[MACE-MPA-0 (machine-learned potential)] GePdNi2Si2 (P4mm, tetragonal): lowest zone-center optical phonon frequency (negative if imaginary) = 79.71 1/cm
[r2SCAN] Sn2BaS3 (I4/mmm, tetragonal): direction-averaged hole mass m_h (harmonic mean) = 0.139 m_e
[PBEsol] AgLaMgP2 (P3m1, trigonal): ΔH_f = -0.9 eV per atom
[MS1] ZnCaSrN2 (I4mm, tetragonal): average electron effective mass = 0.37 m_e
[EAM (force field)] AlCuNiTi (F-43m, cubic), under biaxial strain of -0.5% in the (001) plane: volume = 14 A^3/atom
[r2SCAN] AgAu4Sn (F-43m): lowest zone-center optical phonon frequency (negative if imaginary) = -53.03 1/cm
[r2SCAN] Cs3NaSe (Pm-3m): volume = 71 A^3/atom
[r2SCAN] ZnBe3S3Se (R3m, rhombohedral): ΔH_f = -1.0 eV per atom
[HSE12s] MgIn2SnN4 (I-42m): calculated minimum direct band gap = 1.533 eV, direction-averaged hole mass m_h (harmonic mean) = 0.350 m_e, Voigt–Reuss–Hill shear modulus = 65.78 GPa, polycrystalline Young's modulus (Hill) = 171.6 GPa, elastic constant C11 = 191.9 GPa, elastic constant C12 = 119.9 GPa
[PBEsol] Ga5InP6 (P3m1, trigonal): volume = 21 A^3/atom
[HSE06] AgSb2 (P-3m1, trigonal): calculated band gap E_g = 0.0 eV
[WC] CaSrS2 (R-3m, rhombohedral) (remark: doubtful: it includes the strain energy of another functional's geometry): ΔH_f = -2.2 eV per atom
[r2SCAN] WAlSe3S (Amm2): volume = 22 A^3/atom
[PBEsol] IrSr2H5 (I4mm, tetragonal): calculated band gap E_g = 0.6 eV
[PBEsol] Ag3SiF7 (Cm, monoclinic), ε_biax = +4.5% in the (100) plane, all other strains zero (remark: without LO-TO splitting): top zone-centre optical mode = 673 1/cm
[r2SCAN] SnSr2S3 (C2/c, monoclinic): ΔH_f = -1.8 eV per atom
[PBEsol] Cu2AgPt (Cmmm, orthorhombic): Hill-averaged Poisson ratio = 0.357, polycrystalline longitudinal sound velocity = 4.452 km s⁻¹, v_t (polycrystal) = 2.101 km s⁻¹, elastic Debye temperature θ_D = 295.4 K
[LDA] NiMgO2 (P4/mmm, tetragonal) (remark: doubtful): volume = 9 A^3/atom
[PET-MAD-S 1.6 (machine-learned potential)] Sn4SSe2Te (P2/m, monoclinic): ΔH_f = -0.4 eV per atom
[LDA] Li2KSeCl (I4mm, tetragonal): volume = 21 A^3/atom
[Stillinger-Weber (force field)] Hg3Zn3SeTe5 (P3m1), at 1.5 GPa: volume = 29 A^3/atom
[LDA (VWN)] Al3GaP3As (Pm, monoclinic): calculated minimum direct band gap = 1.362 eV
[SOGGA] Ag9Li (P4/mmm): ΔH_f = 0.0 eV per atom
[r2SCAN+D3(BJ)] VCl2 (C2/m, monoclinic), under +3% shear between [010] and [001]: average nearest-neighbor distance ⟨d_NN⟩ = 2.472 Å, minimum distance from Cl to its nearest neighbors = 2.472 Å, maximum first-shell bond length around chlorine = 2.480 Å
[HSEsol+SOC] CuAgPd (P3m1, trigonal): electronic density of states near the Fermi level (within about 0.2 eV) = 0.285 states/eV per atom, mean magnitude of the group velocity on the Fermi surface = 10.01 10⁵ m/s
[AM05] CdCaSe2 (R-3m, rhombohedral): ΔH_f = -1.3 eV per atom
[PBEsol] MnF3 (R-3c, rhombohedral), fixed CoF3 cell: maximum phonon frequency at Γ (simulation cell) = 539.4 1/cm, largest atomic spin magnetic moment = 3.427 μ_B [measured: unstrained MnF3 (monoclinic, C2/c): ordered moment 4 μB (for Mn, 4.2 K)]
[optB88-vdW] Y3Mg2In (P4/mmm), on the lattice of Y3Ag2In: electronic density of states near the Fermi level (within about 0.2 eV) = 1.036 states/eV per atom
[PBEsol] Pd2Au (Fm-3m, cubic): electronic density of states near the Fermi level (within about 0.4 eV) = 1.757 states/eV per atom, maximum phonon frequency at Γ (simulation cell) = 201.4 1/cm
[HSE06] NaLaOTe (P4/nmm, tetragonal): calculated minimum direct band gap = 3.265 eV, direction-averaged hole mass m_h (harmonic mean) = 0.611 m_e
[r2SCAN] Li3PS4 (P-43m, cubic): lattice parameter along the a axis = 5.966 Å, calculated density = 1.407 g/cc, average nearest-neighbor distance ⟨d_NN⟩ = 2.200 Å
[HSE06] Rh3V2Mg (P4/mmm, tetragonal): elastic constant C33 = 230.0 GPa, elastic constant C44 = 68.26 GPa, Hill-averaged Poisson ratio = 0.344, polycrystalline longitudinal sound velocity = 5.234 km s⁻¹, v_t (polycrystal) = 2.550 km s⁻¹, elastic Debye temperature θ_D = 354.9 K